DFT results

bare W(110) surface, reaction C7H5O* + H2 → benzaldehyde + H* at a full inhibitor layer of benzaldehyde (bound by benzaldehyde → C7H5O* + ½ H2; 2.0 per nm²), supercell area of 1.48 nm² | optB88-vdW//r²SCAN+rVV10 (remark: r2SCAN+rVV10 missed its lab check on layers' densities and losses; a lower path may exist) | energy barrier with respect to the adsorbed state: 0.66 eV | ΔE$_{TS}$ (vs. separated reactants): 0.66 eV | max ΔE‡ from a minimum on the path: 0.90 eV
a-In–Ga–Zn–O with cation ratio In:Ga:Zn = 2:3:1, In atom (bonded to 6 O; 3.66 Å from the defect) at interstitial H (charge -1; as H on metal; nearest metals Zn at 1.6 Å, Ga at 1.9 Å, Zn at 2.3 Å, Ga at 2.8 Å and Ga at 3.0 Å) | r2SCAN (remark: such values missed their lab check, which had only other elements; a learned potential made the glass; usually not the lowest form at this charge; the sign means little, as η is near 1) | ¹¹⁵In quadrupolar coupling constant C_Q: 223 MHz | EFG asymmetry parameter η: 0.90
adsorbate-free amorphous HfO$_2$, HfCl4 adsorbed on a full inhibitor layer of (dimethylamino)trimethylsilane (bound by SiMe3(NMe2) → SiC3H9* + C2H6N*; 0.8 per nm²), supercell area of 1.19 nm² | HSE06-D3(BJ)//r²SCAN+rVV10 (remark: not checked against measurements; one patch of a glass that a learned potential made) | energy change on adsorption of the intact molecule (negative if bound): -3.46 eV
clean TiN(100), C atom (in CO; bonded to O, and to Ti of the surface) of the adsorbed product of the step Ru(dmbd)(CO)3 → Ru(dmbd)(CO)2* + CO* (dmbd = 2,3-dimethylbutadiene), 0.86 nm⁻² coverage | r²SCAN+rVV10 (remark: the product may have lower forms) | d(C–O): 1.14 Å | adsorbate–surface C–Ti bond length: 2.18 Å | height above the topmost non-hydrogen atom of the adsorbate-free surface: 2.1 Å